sulvanite Cu3NbTe4 in P-43m was studied in AMSET without the carriers' screening of phonons (r²SCAN's bands fitted to HSE06's, with spin-orbit coupling), where its n-type Seebeck coefficient S (10¹⁹ cm⁻³, 600 K, AMSET) equals -505 μV/K and its 1/τ_POP (electrons, pure crystal, 600 K) equals 23.2 per ps.